KB2H7 in Pbca | r2SCAN | r2SCAN electronic dielectric constant: 2.28
β-cristobalite-like CO2 | HSE06 | theoretical Eg: 10.06 eV
LiAsO2 in P21/c | r2SCAN | cell volume per atom: 13.3 Å^3/atom
Li3MnO4 in Pmn21 | r2SCAN | theoretical Eg: 1.88 eV